CHCCHC* dissociation to 2 CHC* on Ru(101̄1)
functional: harmonic transition-state theory on optB88-vdW//rev-vdW-DF2
remark: the same calculation in rev-vdW-DF2 missed its lab check on barriers
log10 of the forward rate constant in s⁻¹ at 200 °C: 4.3
log10 of the forward rate constant in s⁻¹ at 300 °C: 6.0
log10 of the forward rate constant in s⁻¹ at 400 °C: 7.2
base-10 logarithm of the per-site reverse rate constant in s⁻¹ at 300 °C and unit coverages: 3.2

MoBr₃* → MoBr₂* + Br* on Mo(111)
functional: harmonic transition-state theory on RPBE//rev-vdW-DF2
remark: the saddle is mainly another motion than the bond's breaking
log10 of the forward rate constant in s⁻¹ at 200 °C: 11.9
log10 of the forward rate constant in s⁻¹ at 300 °C: 11.9
log10 of the forward rate constant in s⁻¹ at 400 °C: 12.0
base-10 logarithm of the per-site reverse rate constant in s⁻¹ at 300 °C and unit coverages: 7.8